Simulation summary

compound  space group  method  result
Ba2O8Si2Sn  P4bm  MACE-MPA-0 (machine-learned potential)  C11 168.8 GPa; C12 85.68 GPa; C13 43.44 GPa; C33 92.26 GPa; C44 -246.6 GPa
CdN2Si  P-6m2  DFT (LDA)  atomic volume 13.5 Å^3/atom